Calculations on tetragonal Pd$_5$Pt$_3$ (I4/mmm) with DFT (PBEsol) yield a D(E) averaged from about 0.4 eV below to about 0.4 eV above E$_F$ of 1.562 states/eV per atom.